Sc2WRuC3 (Cm, monoclinic) / r2SCAN meta-GGA / real part of the dielectric constant at a wavelength of 633 nm: 1.5 / imaginary dielectric function ε_2(633 nm): 20
CaY2Ga9 (P4/mmm, tetragonal) / r2SCAN meta-GGA / real part of the dielectric constant at a wavelength of 633 nm: -24 / imaginary dielectric function ε_2(633 nm): 33
MgZrTi2N (P4/mmm, tetragonal) / r2SCAN meta-GGA / real part of the dielectric constant at a wavelength of 633 nm: 2.5 / imaginary dielectric function ε_2(633 nm): 18
Mg7Ga5Sn (Imm2, orthorhombic) / r2SCAN meta-GGA / real part of the dielectric constant at a wavelength of 633 nm: -33 / imaginary dielectric function ε_2(633 nm): 21
Pd5InBi2 (I4/mmm, tetragonal) / r2SCAN meta-GGA / real part of the dielectric constant at a wavelength of 633 nm: -6.9 / imaginary dielectric function ε_2(633 nm): 23
Y2Ru2In3 (C2/m, monoclinic) / r2SCAN meta-GGA / real part of the dielectric constant at a wavelength of 633 nm: 1.6 / imaginary dielectric function ε_2(633 nm): 15
AcIrSbO (P4/nmm) / r2SCAN meta-GGA / real part of the dielectric constant at a wavelength of 633 nm: 10 / imaginary dielectric function ε_2(633 nm): 9.3
YIr2Al4 (Pnma, orthorhombic) / r2SCAN meta-GGA / real part of the dielectric constant at a wavelength of 633 nm: -6.6 / imaginary dielectric function ε_2(633 nm): 18
Hf2CTe (R3m) / r2SCAN meta-GGA / real part of the dielectric constant at a wavelength of 633 nm: 4.3 / imaginary dielectric function ε_2(633 nm): 15
full-Heusler Ru2VGa / r2SCAN meta-GGA / real part of the dielectric constant at a wavelength of 633 nm: 40 / imaginary dielectric function ε_2(633 nm): 49
LiSmGe (P-62m) / r2SCAN meta-GGA / real part of the dielectric constant at a wavelength of 633 nm: 12 / imaginary dielectric function ε_2(633 nm): 21
Mg4Pd5Pt4 (I4/m, tetragonal) / r2SCAN meta-GGA / real part of the dielectric constant at a wavelength of 633 nm: -8.8 / imaginary dielectric function ε_2(633 nm): 21